With PET-OMAD-S (machine-learned potential), we obtain for Y$_3$GaAlSb$_5$ (space group R3m, no. 160) a lowest q = 0 optical phonon frequency ν$_{opt}$ (minus sign if imaginary) of -33.84 cm-1.

Calculations on Ag$_2$Zr$_2$Zn (space group I4/mmm, no. 139) with PET-MAD-S 1.6 (machine-learned potential) yield a lowest q = 0 optical phonon frequency ν$_{opt}$ (minus sign if imaginary) of 77.98 cm-1.

Calculations on CrB-type YSi (space group Cmcm, no. 63) with LDA yield a lowest q = 0 optical phonon frequency ν$_{opt}$ (minus sign if imaginary) of 153.0 cm-1.

With HSE06, we obtain for Hf$_2$FeCoAl$_8$ (space group I4/mmm, no. 139) a lowest q = 0 optical phonon frequency ν$_{opt}$ (minus sign if imaginary) of 109.2 cm-1.